Within ωB97M-V//r2SCAN+rVV10, the reaction Zr(acac)3* + F* → Zr vacancy + ZrF(acac)3(g) at a top Zr atom (originally bonded to 6 F) on (-111) surface of β-ZrF4 (1.80 nm^2 surface supercell) (remark: not checked against measurements) is found to have a desorption energy of the volatile etch product of 2.91 eV.
Within RPBE//PBE0-D3(BJ), the gas-phase reaction Al(hfac)Cl2 → Al(hfac)Cl + Cl (hfac: hexafluoroacetylacetonate) (remark: not checked against measurements) is found to have a ΔrH(298 K) of 413.7 kJ mol⁻¹.
Within RPBE on rescaled r2SCAN geometries, the bound O–vacancy pair, with the vacancy on the B site, in titanium diboride (space group P6/mmm) (O coordination: 1 B, vacancy E_f included, O ref.: H2O with H2 evolved, B ref.: pure element) (remark: not checked against measurements) is found to have a solution energy without ZPE correction of 5.09 eV and a ΔE_sol (with r2SCAN ZPE correction) of 4.89 eV.
Na on Ga's site in β-Ga2O3 (space group C2/m) (octahedral Ga site, charge -2, no free-carrier scattering, 1e20 defects/cm³) was studied in HSE06 (partly with r2SCAN force constants) + T-matrix and Boltzmann transport (remark: the same calculation in r2SCAN missed its lab check on dopants that give free carriers; the longest shear waves are probably too slow), where its mean inverse phonon lifetime at 1 THz from the defect mass difference alone equals 0.034 ns⁻¹.
Within r2SCAN+rVV10, the Si_3≡Si• defect near the interface of SiO2 on Si-strained Si0.75Ge0.25(001) (0.8 Å into the Si0.75Ge0.25 from interface 2, total charge 0, reaction: Si• + NH3 → Si-NH2 + H) (remark: one path at one site in one model; the bonds that change differ from those named; the released atom ends up bonded, not free; the products have a lower arrangement; not checked against measurements) is found to have a ΔEFS vs. DB⁰ + NH3(g) of 0.17 eV.
Within PBEsol, mode I cleavage on (100) in cobalt (space group Fm-3m) (remark: this method missed its lab check; leaves out plastic flow and lattice trapping) is found to have a minimum Griffith mode-I fracture toughness over crack-front directions of 1.36 MPa m^0.5 and a mode I critical stress intensity factor from the Griffith criterion, maximized over crack-front directions of 1.40 MPa m^0.5.
an O vacancy in the near-interface region of amorphous HfO2 on a single WSe2 layer (layer: amorphous HfO2, distance from interface 2: 2.0 Å, bonded atoms: 3 Hf) was studied in HSE06+D3(BJ) (remark: one site in one model; one charge is only metastable; the defect moves or rebonds away from this site; this method missed its lab check; includes rebonding), where its mass-weighted displacement ΔQ between charge states +1 and 0 equals 5.2 amu^½ Å.
ZrReSi (space group P-62m) (r2SCAN structure) was studied in LAK, where its ρλ along the a axis at constant λ equals 62.2 ×10⁻¹⁶ Ω m², its ρ₀λ product along c (constant mean free path approximation) equals 20.7 ×10⁻¹⁶ Ω m² and its ρλ product (constant mean free path, from the direction-averaged conductivity) equals 37.3 ×10⁻¹⁶ Ω m².
Within r2SCAN + T-matrix, a Ga substitutional on Al in corundum (aluminum oxide) (q = -2, with off-site relaxation of the gallium atom) (remark: not checked against measurements; the defect's scattering is probably a little low; a weak resonance can come from the cell's size) is found to have a phonon frequency at the scattering resonance of 3.3 THz.
Within PBEsol, the open step along [11-2] on the (111) surface of Cu (space group Fm-3m) (unreconstructed, one layer high, from the vicinal (132) surface with terraces 5.0 Å wide, for the Cu atom with 11 neighbours within 3.03 Å) is found to have a displacement u⊥ from the bulk lattice site (normal to the vicinal plane, positive outwards) of 0.03 angstrom, an average bond length change relative to bulk of -0.3 % and a mean energy of the filled d states (EF set to zero) of -2.82 eV.
Within HSE06 ΔSCF on r2SCAN+rVV10 geometries, a surface Zn atom (bonded to 4 O, and to O of the adsorbate; 2.4 Å below the adsorbate-free surface's top heavy atom) beside the adsorbed product of the step O-AlCl2* + H2O → O-AlCl(OH)* + HCl (earlier: AlCl3 monomer binds at O-H and loses Cl as HCl) on a-InGaZnO4 functionalized with OH at 6.9 groups/nm² (coverage = 0.86/nm2) (remark: its lab check passed, but had no case like this; one small patch, and a learned potential made the glass; the surface is metastable, as it has a lower form; the product may have lower forms) is found to have a Zn 2p3/2 core-level shift with respect to the substrate line of -0.12 eV.
Within ωB97X-D3(BJ), the encounter complex in the gas-phase addition reaction of WOCl4 with H2O yielding W(OH)2Cl4 (spin multiplicity 1) is found to have a hydrogen–oxygen distance for the bond that the reaction cleaves of 0.97 angstrom, a Mayer bond order of the reaction's scissile H–O bond of 0.95, a tungsten–oxygen distance for the bond that the reaction forms of 2.41 angstrom, a bond order (Mayer) of the W–O bond formed on going from reactants to products of 0.28, a hydrogen–oxygen distance for the bond that the reaction forms of 4.51 angstrom and a bond order (Mayer) of the H–O bond formed on going from reactants to products of 0.00.
The reaction SiH3* → SiH2* + H* (decomposition of an adsorbed fragment; the group's H moves to a surface Si atom that is three or more bonds from its site, and its Si atom bonds to a surface Si atom that is two bonds from its site) at the two atoms of one dimer (Si-SiH3 and Si-H) on otherwise bare Si(001)-(2×1) with one P atom immediately beneath the site (periodic surface cell, 2.36 nm²) was studied in r2SCAN+rVV10 (remark: a bare dimer is flat rather than buckled in some state), where its H-Si bond length of the newly formed bond in the product equals 1.49 angstrom and its d(Si-Si) of the new bond, product equals 2.40 angstrom.
Within LDA on r2SCAN geometries, the intrinsic stacking fault (ISF) on (111) in indium(III) arsenide (space group F-43m) (ε⊥ = +3% (tension positive), energies as enthalpies at the resulting constant normal stress) (remark: not checked against measurements) is found to have a fault energy per unit area of 30.6 mJ/m².
Within transition-state theory on rev-vdW-DF2//r2SCAN+rVV10 (no better than guessing on published processes), the initial uptake of bis(ethylcyclopentadienyl)ruthenium after the inhibitor ethanol (100 Pa; a layer with a one-molecule gap in each cell wherever it stays) on bare Mo(110) versus methylated amorphous SiO2 (a model of SiOCH), with 2.8 Si-CH3 and 1.4 OH per nm² (precursor at 10 Pa) (remark: this method missed its lab check on sticking probabilities; first steps on ideal surfaces, not a film's selectivity; one patch of a glass that a learned potential made; the limits are for a further step that takes 1 s or no time; the slab may have a lower form; this approach missed its lab check on selectivity; uptake on Mo(110) is rough; uptake on SiOCH is rough) is found to have a lower limit of log10 of the uptake-rate ratio Mo(110)/SiOCH at 150 °C of 9.0 and an upper limit of log10 of the uptake rate on Mo(110) over that on SiOCH at 150 °C of 11.9.
Within DD-RSH-CAM, Mg on Zr's site in ZrO2 (space group Pca21) (remark: this charge state isn't settled) is found to have a dNN(Mg–O) at q = +2 of 1.96 angstrom, a Mg off-site displacement, q = +2 of 0.32 angstrom, a dNN(Mg–O) at q = 0 of 1.97 angstrom, a Mg off-site displacement, q = 0 of 0.31 angstrom, a dNN(Mg–O) at q = -2 of 2.07 angstrom and a Mg off-site displacement, q = -2 of 0.12 angstrom.
A Fe substitutional on Si in 4H-silicon carbide (space group P63mc) (4H polytype, charge 0, spin 2, on the hexagonal site of Si, about Cs symmetry, nucleus: Fe with 4 C at 1.98 Å, part of the defect and with the most spin) was studied in PBEsol on HSE06 geometries (remark: transition-metal guests' couplings missed their lab check; the orbital term is left out, and may be large), where its A_iso(⁵⁷Fe) equals -7.59 MHz and its axial component T of the ⁵⁷Fe hyperfine tensor (A∥ = a_iso + 2T) equals -2.22 MHz.
the gas-phase dissociative electron attachment e⁻ + Ir(EtCp) → Ir⁻ + EtCp was studied in PBE0-D3(BJ)//ωB97X-D3(BJ) (remark: not checked against measurements), where its 0 K thermochemical limit for the reaction equals 1.51 eV.
Within harmonic transition-state theory on r2SCAN+rVV10//rev-vdW-DF2, the reaction CH3NCH* → CH2NCH* + H* on Si-terminated IrSi(011) (axes b < a < c) (remark: the same calculation in rev-vdW-DF2 missed its lab check on barriers) is found to have a log10 of the forward rate constant in s⁻¹ at 200 °C of -1.8, a log10 of the forward rate constant in s⁻¹ at 300 °C of 0.6, a log10 of the forward rate constant in s⁻¹ at 400 °C of 2.3 and a log10(k_rev/s⁻¹) at 300 °C, per site at unit coverages of 5.3.
Within ωB97M-V//ωB97X-D3(BJ), gaseous Si(O)H (name: hydridooxosilicon) is found to have a proportion of Si 3p character in the vertically ionised molecular orbital of 29 %, a proportion of O 2p character in the vertically ionised molecular orbital of 26 %, a proportion of Si 3s character in the vertically ionised molecular orbital of 23 %, a proportion of H 1s character in the vertically ionised molecular orbital of 17 %, a fraction of the vertically ionized orbital outside the occupied free-atom shells of 5 % and a root-mean-square (RMS) radius of the orbital from which the electron is removed in vertical ionization of 1.6 angstrom.
Within r2SCAN, Mo (space group Im-3m) (under a constant hydrostatic tension of 2 GPa, in tension along [100], other stresses relaxed, stress and strain counted from the hydrostatic state) is found to have a transverse strain along [010] at 15% tensile strain of -4.1 %.
CO adsorbed on Co/Si-terminated CoSi(100) precovered with 3.8 CO per nm² (cell cross-section 1.56 nm^2) was studied in rev-vdW-DF2 (remark: this method missed its lab check on clean surfaces; the clean surface's cell may differ in width), where its shift in adsorption energy vs. the clean surface (positive if weaker) equals 0.01 eV.
Within r2SCAN, diffusion of the Si self-interstitial along the (112)[1-10] symmetric tilt grain boundary in C11b MoSi2 (remark: not checked against measurements) is found to have an energy barrier to migration along [1-10] of 1.35 eV, an energy barrier to migration along [11-1] of 1.01 eV, a lowest activation energy for migration along the boundary minus that in the bulk of 0.59 eV and a migration barrier in the easiest direction minus the bulk's, plus the segregation energy of -3.92 eV.
Within optB88-vdW//r2SCAN+rVV10, (1-ethyl-1,4-cyclohexadiene)(ethylbenzene)ruthenium adsorbed on a full inhibitor layer of aniline (bound by aniline → C6H6N* + ½ H2; 1.9 per nm²) on clean (0001) facet of Ru (simulation cell cross-section 1.57 nm²) (remark: not checked against measurements) is found to have a molecular adsorption energy (negative if bound) of -1.25 eV.
One Ar atom in amorphous SiO2 of ordinary density, built by bond switching (at one cell's lowest site, centred 3.25 Å from the nearest atom of the undisturbed glass, closest contact Ar to O 3.27 Å) was studied in r2SCAN+rVV10 (remark: not checked against measurements; the glass is a bond-switching model), where its energy of solution from the gas phase (negative if energetically favourable) equals -0.27 eV and its zero-point energy (ZPE) contribution to the energy of solution equals 0.01 eV.
Within PBE0-D3(BJ)/SMD//B3LYP-D4 with no outer waters and a literature proton hydration energy, the reaction [Cu(NH3)2(H2O)4]²⁺ ⇌ [Cu(NH3)2(OH)(H2O)2]⁺ + H2O + H⁺ in aqueous solution (remark: the same calculation in ωB97M-V/SMD missed its lab check; the method's mean absolute error on like measurements is 4.1 log units) is found to have an ionisation constant pKa at 25 °C of 8.1.
Ti in place of one Si atom 0.4 Å below the Sc-terminated ScSi(010) surface (axes c < a < b) was studied in r2SCAN+rVV10 on rescaled rev-vdW-DF2 geometries (remark: the same calculation in rev-vdW-DF2 missed its lab check on pure metals; magnetic, but relaxed without spin), where its substitution energy E_sub (Ti on the Si site, elemental solid reference states) equals 3.07 eV.
the CH3O3S⁻ anion in water (singlet; ligand, in any protonation state: methanesulfonate) was studied in B3LYP-D4/C-PCM with 12 explicit outer waters, where its mean number of H-bonds donated by the solute to the outer waters equals 0.0 and its avg. no. of H-bonds accepted from outer H₂O equals 5.7.
Within harmonic transition-state theory on r2SCAN+rVV10//rev-vdW-DF2, the reaction CH3CHC* → CH2CHC* + H* on N/Ti-terminated TiN(100) (remark: the same calculation in rev-vdW-DF2 missed its lab check on barriers) is found to have a log10 of the forward rate constant in s⁻¹ at 200 °C of 1.1, a log10 of the forward rate constant in s⁻¹ at 300 °C of 3.0, a log10 of the forward rate constant in s⁻¹ at 400 °C of 4.3 and a log10(k_rev/s⁻¹) at 300 °C, per site at unit coverages of 8.2.
Al(N(CH3)2)2(acac) adsorbed on Al-terminated θ-CuAl2(001) (acac: acetylacetonate) was studied in optB88-vdW//rev-vdW-DF2 (remark: the same calculation in rev-vdW-DF2 missed its lab check), where its chemisorption or physisorption energy (negative if bound) equals -2.92 eV and its formation energy relative to Al(s), CH4(g), H2O(g), NH3(g) and H2(g) equals 3.40 eV.
wurtzite-structure GaN containing 12.5 at.% lithium and 12.5 at.% phosphorus relative to total cations (fully relaxed, single Ga36Li6P6N48 SQS) was studied in r2SCAN+rVV10, where its unit-cell volume per cation site equals 22.14 Å3, its c/a lattice parameter ratio equals 1.635 and its mean u parameter equals 0.3832.
Within HSE06 at r2SCAN's lattice, a N substitutional on Si in zinc-blende SiGe (space group F-43m) (ordered alloy, +1 charge state, Td symmetry) is found to have a ⟨d(N–Ge)⟩ (defect N, 4 neighbors, 64-site cell, 1 k-point) of 2.129 angstrom.